SnBr2 (tin(II) bromide) (Pnma, #62) by LDA (remark: doubtful) -> hole effective mass (harmonic mean over directions) 0.932 mₑ
Pb3MoO6 (C2/m, #12), -3% (001) biaxial strain by WC -> hole effective mass (harmonic mean over directions) 0.606 mₑ
CsNa2TaSe3O (Cm, #8) by HLE17 -> hole effective mass (harmonic mean over directions) 1.532 mₑ
Cd6MgZnS6Se2 (Fmm2, #42), +2.4% (010) biaxial strain by PBEsol -> hole effective mass (harmonic mean over directions) 0.299 mₑ, ΔE vs. the undeformed cell 7.587 meV/atom, mean in-plane normal stress in the tension-positive convention 2.189 GPa
C6H4ClN3 (P-1, #2), external pressure of 1.5 GPa by rVV10 (remark: doubtful) -> hole effective mass (harmonic mean over directions) 3.627 mₑ
C10H6Cl2N2S2 (P-1, #2) by HSE06+D3(BJ) (remark: doubtful) -> hole effective mass (harmonic mean over directions) 5.435 mₑ
CsLuCl2Br2 (R3m, #160), external pressure of 1.5 GPa by PBEsol (remark: doubtful) -> hole effective mass (harmonic mean over directions) 1.725 mₑ
CdHg3Mg4S2Se6 (Cm, #8), +1% [010] uniaxial strain by r2SCAN -> hole effective mass (harmonic mean over directions) 0.284 mₑ, ΔE vs. the undeformed cell 0.351 meV/atom, uniaxial stress σ (positive in tension) 0.440 GPa
CH4N2Se (Pmc21, #26), under +3.6% shear between [100] and [001] by LDA -> hole effective mass (harmonic mean over directions) 1.051 mₑ, ΔE vs. the undeformed cell 0.065 meV/atom, shear stress 0.048 GPa
K2TaNbO6 (Cm, #8), -1% [001] uniaxial strain by r2SCAN (remark: doubtful: two programs disagree under PBEsol) -> hole effective mass (harmonic mean over directions) 1.548 mₑ
Al3GaO4 (C2, #5), +2% (001) biaxial strain by vdW-DF -> hole effective mass (harmonic mean over directions) 1.364 mₑ
BaHfS3 (R-3) by PBEsol (remark: doubtful) -> hole effective mass (harmonic mean over directions) 0.690 mₑ
carbon dioxide phase III, external pressure of 6 GPa by r2SCAN+D3(BJ) (remark: doubtful: two programs disagree under rVV10) -> hole effective mass (harmonic mean over directions) 2.059 mₑ
C6H2Cl2O4 (P21/c, #14) by r2SCAN+D3(BJ) -> hole effective mass (harmonic mean over directions) 2.896 mₑ
W3Se2Te4 (P3m1, #156) by SCAN -> hole effective mass (harmonic mean over directions) 0.602 mₑ
Ag3NbSe2Te2 (Fmm2), on the lattice of K3NbSe2Te2 by PBEsol -> hole effective mass (harmonic mean over directions) 0.706 mₑ
TiSn3O8 (Immm, #71), -2% (001) biaxial strain by PBEsol -> hole effective mass (harmonic mean over directions) 1.492 mₑ, ΔE vs. the undeformed cell 17.16 meV/atom, mean in-plane normal stress in the tension-positive convention -11.77 GPa
HgCoC4N4Se4 (I-4, #82) by HSE06 -> hole effective mass (harmonic mean over directions) 1.684 mₑ, max. atomic spin moment m_s 2.512 μB
CH3SiNO (Pnma, #62) by rVV10 -> hole effective mass (harmonic mean over directions) 2.501 mₑ
SnCdSeTe (P63mc, #186) by rev-vdW-DF2 -> hole effective mass (harmonic mean over directions) 0.291 mₑ
Cu4Zn2SiGeS8 (C2, #5), +3% [010] uniaxial strain by BEEF-vdW -> hole effective mass (harmonic mean over directions) 0.778 mₑ
SnW2O8 (P-3m1, #164) by r2SCAN+D3(BJ) -> hole effective mass (harmonic mean over directions) 2.994 mₑ
C18H8N4O2 (C2/m), at 1.5 GPa by r2SCAN+D3(BJ) -> hole effective mass (harmonic mean over directions) 1.765 mₑ
Rb2LiAuH6 (I4/mmm, #139), +1% strain along [100], no Poisson relaxation by TASK (remark: doubtful) -> hole effective mass (harmonic mean over directions) 1.108 mₑ
RbPbBr3 (rubidium lead bromide) (Pnma, #62) by r2SCAN -> hole effective mass (harmonic mean over directions) 1.510 mₑ
Ba2SrSn2O7 (I4/mmm) by PBEsol (remark: doubtful) -> hole effective mass (harmonic mean over directions) 1.669 mₑ
LaFI2 (R3m, #160) by rev-vdW-DF2 -> hole effective mass (harmonic mean over directions) 0.718 mₑ, G_H 13.17 GPa, Young's modulus E in the Hill approximation 33.76 GPa, C11 75.36 GPa, C12 30.99 GPa
Cs4BeAs2 (R-3m, #166) by r2SCAN -> hole effective mass (harmonic mean over directions) 1.294 mₑ
ZnTlN3O6 (R3, #146) by SCAN (remark: doubtful) -> hole effective mass (harmonic mean over directions) 1.532 mₑ
NaMgScI6 (P312) by MN15-L -> hole effective mass (harmonic mean over directions) 1.124 mₑ
C10H10Cl2HgN6O2 (P-1, #2) by r2SCAN+D3(BJ) (remark: doubtful) -> hole effective mass (harmonic mean over directions) 1.934 mₑ
MgZn3O4 (Pmc21, #26), under +4.5% shear between [010] and [001] by r2SCAN+D4 -> hole effective mass (harmonic mean over directions) 0.885 mₑ, ΔE vs. the undeformed cell 3.169 meV/atom, shear stress 1.859 GPa